DFT results

K4TeO5 [I4] by HSE06 -> theoretical least direct gap 3.50 eV, theoretical band gap with spin-orbit coupling 3.48 eV, density 3.27 g/cm³, energy above competing phases -71 meV/atom
GdLu3O6 [Ibca] by HSE06 -> theoretical least direct gap 5.15 eV, theoretical band gap with spin-orbit coupling 5.04 eV